r2SCAN on r2SCAN+rVV10 geometries run on bare (0001) surface of α-Al2O3, surface Al atom (bonded to 3 O, and to N of the adsorbate; 0.4 Å above the adsorbate-free surface's top heavy atom; one of 2 alike) beside the adsorbed product of the step Hf(NEtMe)4 → Hf(NEtMe)3* + NEtMe*, adsorbed at a surface density of 0.73 × 10¹⁴ per cm² (remark: the product may have lower forms) finished: Bader charge of Al (ground state) = 2.46 e, Bader charge of Al (with the core hole, counting its charge) = 2.91 e
r2SCAN run on wurtzite aluminum nitride, (B_Al–C_N) defect complex, charge -1, atom: Al with 3 N at 1.90 to 1.93 Å and 1 C at 1.94 Å, 1.9 Å from the defect finished: Bader charge of Al (ground state) = 2.36 e, change in the Bader charge of Al (from the perfect crystal) = -0.04 e